With DFT (LDA), we obtain for orthorhombic Au1 Co1 Cu4 in Pmmm a density of electronic states g(E) within roughly 0.2 eV on either side of the Fermi level of 0.760 states/eV per atom, a near-EF spin polarization of -61.33 % and a highest spin magnetic moment among all atomic sites of 1.362 Bohr magnetons. Calculations on tetragonal Lu2 O1 Sn1 in P4/nmm with DFT (r2SCAN) yield a density of electronic states g(E) within roughly 0.2 eV on either side of the Fermi level of 0.123 states/eV per atom. With hybrid DFT (HSE06), we obtain for WC in P63/mmc a density of electronic states g(E) within roughly 0.2 eV on either side of the Fermi level of 0.209 states/eV per atom and a ΔE relative to the WC-type structure of 263.6 meV per atom. With DFT (r2SCAN), we obtain for inverse Heusler Mn2CoGe (biaxial ε∥ = -0.75%, (001) plane) (remark: doubtful: the run may have ended in a false, metastable or unconverged electronic or spin state) a density of electronic states g(E) within roughly 0.2 eV on either side of the Fermi level of 0.449 states/eV per atom, a Fermi velocity averaged over the Fermi surface of 4.270 10⁵ m/s, a near-EF spin polarization of -17.83 %, a highest spin magnetic moment among all atomic sites of 3.842 Bohr magnetons, an orbital moment of the most magnetic element of 0.011 Bohr magnetons and an E_strained − E_unstrained of 0.043 meV per atom. Calculations on Pt2Co2GeSi3 in Pm with DFT (r2SCAN) yield a density of electronic states g(E) within roughly 0.2 eV on either side of the Fermi level of 0.204 states/eV per atom. With PBEsol+D3, we obtain for orthorhombic Li1 O3 in Imm2 (shear strain of +3.6% between the [010] and [100] directions) a density of electronic states g(E) within roughly 0.2 eV on either side of the Fermi level of 0.190 states/eV per atom and a Fermi velocity averaged over the Fermi surface of 3.506 10⁵ m/s. With WC, we obtain for tetragonal Au1 Hg1 Y4 in P4/mmm (at the lattice parameters of Y4AuZn) a density of electronic states g(E) within roughly 0.2 eV on either side of the Fermi level of 1.747 states/eV per atom. With DFT-PBEsol, we obtain for corundum-type V2O3 a density of electronic states g(E) within roughly 0.2 eV on either side of the Fermi level of 0.304 states/eV per atom, a near-EF spin polarization of 23.11 % and a highest spin magnetic moment among all atomic sites of 1.018 Bohr magnetons. As measured, it has an ordered moment of 1.2 μB (for V). Calculations on AlAg in Pmma with HISS yield a density of electronic states g(E) within roughly 0.2 eV on either side of the Fermi level of 0.154 states/eV per atom. Calculations on PtSn4 in Ccce (+1% uniaxial strain along [100], other dimensions held) with hybrid DFT (HSE06) yield a density of electronic states g(E) within roughly 0.2 eV on either side of the Fermi level of 0.237 states/eV per atom, an E_strained − E_unstrained of 1.045 meV per atom and a σ_uniaxial (tensile > 0) of 1.428 GPa. With DFT (r2SCAN), we obtain for cubic Ni4 Pd1 Ti1 in F-43m a density of electronic states g(E) within roughly 0.2 eV on either side of the Fermi level of 0.959 states/eV per atom. Calculations on orthorhombic Co1 Ir1 Rh1 V1 in Pmmm (at 2 GPa) with hybrid DFT (HSE06) yield a density of electronic states g(E) within roughly 0.2 eV on either side of the Fermi level of 0.338 states/eV per atom and a Fermi velocity averaged over the Fermi surface of 5.726 10⁵ m/s.